DFT results

With PBE0-D3(BJ), we obtain for the gas-phase reaction Ta(allyl)Cl4 → TaCl4 + allyl a min. d(Ta-C) to the dissociating ligand, reactant structure of 2.206 angstrom, a maximum Ta-C distance to the leaving ligand in the reactant of 2.765 angstrom, a total Wiberg-Mayer bond order to the leaving ligand of 1.11, an atoms-in-molecules (AIM) charge on the leaving ligand in the reactant of -0.28 e and an electronic dissociation energy to unrelaxed fragments of 309 kJ/mol.